{"formula": "dehydrated a-SiO2 surface carrying free OH groups (1.4 per nm²) alongside strained, exposed Si atoms", "case": "C atom (bonded to 3 H and Si; C-Si 1.86 Å; one of 2 alike) of intact adsorbed SiMe3(NMe2), coverage 0.69 per nm²", "xc": "HSE06 ΔSCF on r²SCAN+rVV10 geometries", "remark": "its lab check passed, but had no case like this; one small patch, and a learned potential made the glass; the surface is metastable, as it has a lower form", "C 1s core-electron binding energy (CEBE) from the adsorbate-free substrate's vacuum level on a scale anchored to one measured line [eV]": 290.50}
{"formula": "Ru(0001) slab with an ordered (2×2) overlayer of O adatoms in threefold hcp positions (¼ monolayer)", "case": "C atom (in C9H15Pt; bonded to 2 H and C, and to 2 Ru of the surface) of the adsorbed product of the step Pt(MeCp)Me3 → C9H15Pt* + H* (Pt(MeCp)Me3 dissociates at a C-H bond of the ring's methyl), coverage 0.99 per nm²", "xc": "RPBE ΔSCF on r²SCAN+rVV10 geometries", "remark": "its lab check passed, but had no case like this; the product may have lower forms", "carbon 1s electron binding energy below the Fermi level after calibration against a single experimental peak [eV]": 283.98}
{"formula": "OH-terminated m-HfO2(-111) (terminal OH: 2.3 nm⁻², bridging OH: 2.3 nm⁻²)", "case": "C atom (bonded to 3 H and C) of intact adsorbed MeCHO, coverage 0.76 per nm²", "xc": "HSE06 ΔSCF on r²SCAN+rVV10 geometries", "remark": "its lab check passed, but had no case like this; a bond of the surface opens", "C 1s core-electron binding energy (CEBE) from the adsorbate-free substrate's vacuum level on a scale anchored to one measured line [eV]": 289.61}